Simulation summary

[r2SCAN+rVV10] fluorinated (0001)-oriented alpha-phase Al2O3, fluorine areal density 15.3×10¹⁴ cm⁻², ligand transfer F* + SiFCl3 → Cl* + SiF2Cl2, which hands Cl to a top Al atom (originally bonded to 3 O and 3 F), surface area of 1.37 nm² per cell (remark: this method missed its lab check on barriers; a surface atom is also pulled from its site): activation barrier relative to the adsorbed state = 3.19 eV, E_TS − E_separated reactants = 2.88 eV, E_a,rev (from the adsorbed products) = 1.04 eV, effective barrier including desorption, defined as the largest rise from any state to a later state = 3.19 eV
[HSE06-D3(BJ)//r2SCAN+rVV10 with a ωB97M-V cluster correction] H-terminated Si(100)-(2×1) with one H per dimer atom, reaction Si-H* + InEt3 → Si-InEt2* + C2H6 (ligand exchange on a hydrogen-ended surface), in-plane supercell area of 1.18 nm² (remark: not checked against measurements): energy barrier relative to the adsorbed reactants = 1.20 eV, barrier height measured from the separated reactants = 0.42 eV, E_a,rev (from adsorbed products) = 2.14 eV, overall barrier for reaction and desorption, taken as the largest uphill energy difference from any earlier to any later state = 1.20 eV